{"compound": "the gas-phase dissociative ionization e⁻ + WO(OH)2 → WO(OH) + OH⁺ + 2 e⁻", "method": "B2GP-PLYP-D3(BJ)//ωB97X-D3(BJ)", "remark": "not checked against measurements", "thermochemical threshold Eth(0 K) [eV]": 18.34}
{"compound": "amorphous indium gallium zinc oxide with an atomic ratio of In:Ga:Zn = 2:1:3", "system": "O atom (neighbours Ga at 1.78 Å (which has 3 O), Zn at 2.08 Å (4 O), In at 2.15 Å (5 O); 3.0 Å from the defect) at an O vacancy (charge +1; the missing O was bonded to 2 In, 1 Ga and 1 Zn; nearest metals In at 2.4 Å, In at 2.4 Å, Zn at 2.5 Å, Ga at 2.7 Å and Ga at 3.2 Å)", "method": "LAK on r²SCAN geometries", "remark": "a learned potential made the glass; it may ionize in a larger cell; this form is never the stable one in HSE06", "site-projected s spin magnetisation (PAW sphere) [electrons]": 0.005, "p spin population ρp inside the atom's PAW sphere [electrons]": 0.069}
{"compound": "β-Ga₂O₃", "space_group": "#12", "system": "As replacing O (AsO), 3-fold O site (bonded to 2 tetrahedral Ga), q = -1, off-site As, without phonon–carrier scattering, defect density 1e20 cm⁻³, orientational average", "method": "PBEsol (partly with r²SCAN force constants) + T-matrix and Boltzmann transport", "remark": "the same calculation in r2SCAN missed its lab check on dopants that give free carriers; the defect's scattering is probably a little low", "phonon thermal conductivity kph at 300 K for a Casimir length of 20 nm [W/m·K]": 4.68, "phonon thermal conductivity kph at 300 K for a Casimir length of 100 nm [W/m·K]": 7.04, "phonon thermal conductivity kph at 300 K for a Casimir length of 1000 nm [W/m·K]": 10.4}
{"compound": "Se_S in free-standing monolayer 1T-SnS₂", "method": "dielectric-dependent range-separated hybrid r²SCAN", "remark": "a charge is only barely stable", "thermodynamically stable charge state with the Fermi level at mid-gap [e]": 0.00, "highest thermodynamically stable charge state [e]": 2, "most negative stable charge state [e]": 0.00}
{"compound": "clean Ge(001)-2×1, with its top layer of Si", "system": "reaction SiH3CH3(g) → SiH2CH3* + H* (dissociative adsorption) at the two atoms of one dimer (bare Si and bare Si), 2.56 nm² cell", "method": "transition-state theory on r²SCAN+rVV10", "remark": "this method missed its lab check on barriers", "base-10 logarithm of the per-site rate (s⁻¹, per free site) of barrier crossing from the gas at 1 Torr and 300 °C": 4.1, "base-10 logarithm of the per-site rate (s⁻¹, per free site) of barrier crossing from the gas at 1 Torr and 400 °C": 3.8, "base-10 logarithm of the per-site rate (s⁻¹, per free site) of barrier crossing from the gas at 1 Torr and 500 °C": 3.6, "log10 of the rate constant in s⁻¹ from the adsorbed state at 300 °C": 10.1, "log10 of the rate constant in s⁻¹ from the adsorbed state at 400 °C": 10.4, "log10 of the rate constant in s⁻¹ from the adsorbed state at 500 °C": 10.7}
{"compound": "bare Mo(110)", "system": "ordered monolayer of the phosphonic acid C10H6F17O3P (R-PO(OH)2 → RPO3H* + ½ H2, R = 1H,1H,2H,2H-perfluorodecyl), 3.58 molecules per nm², 1 per cell", "method": "rev-vdW-DF2", "remark": "this kind of calculation missed its lab check; such tilts were far too large", "θ_tilt of the chains (vs surface normal) [degrees]": 28}
{"compound": "methyl-terminated amorphous SiO₂ with residual OH (2.8 Si-CH₃ and 1.4 OH per nm²), a model of SiOCH", "system": "reaction O-[C3H9Si]* + AlCl3 → O-AlCl2* + [C3H9Si]Cl at a full inhibitor layer of (dimethylamino)trimethylsilane (bound by SiMe3(NMe2) + H* → SiC3H9* + C2H7N; 0.7 per nm²), 1.45 nm² supercell, gas pressure 10 Pa", "method": "transition-state theory on r²SCAN+rVV10", "remark": "not checked against measurements; one patch of a glass that a learned potential made; the slab may have a lower form; with estimated vibrations", "log10 k in s⁻¹ for the product desorption step at 250 °C": 9.5, "base-10 logarithm of the reactive sticking coefficient, 250 °C": -7.0}
{"compound": "(110)-oriented rutile TiO₂ with a bare surface", "system": "etch step *OH + *OH → *O + H2O(g) (H2O forming from OH and a neighbouring OH; once the site has reacted with 2 HF), in-plane supercell area: 1.15 nm2", "method": "ωB97M-V//r²SCAN+rVV10", "remark": "not checked against measurements; a better way to the gas may need less; sensitive to the slab's thickness", "E_des of the gaseous product [eV]": 1.69}